Computed values

formula	case	theory	remark	E_t − E_v (+5/0), a-In₃GaZn₂O₈ [eV]
near-interface N_O in an a-HfO₂/a-In₃GaZn₂O₈ stack	at a depth of 0.5 Å in amorphous In₃GaZn₂O₈ from interface 1, with 1 Ga, 1 Hf and 1 Zn nearest neighbors	r²SCAN	one site in one model; the glass itself may hold the carrier; includes a wider rearrangement of the stack; not converged with the cell's size; the same calculation in HSE06 missed its lab check	0.64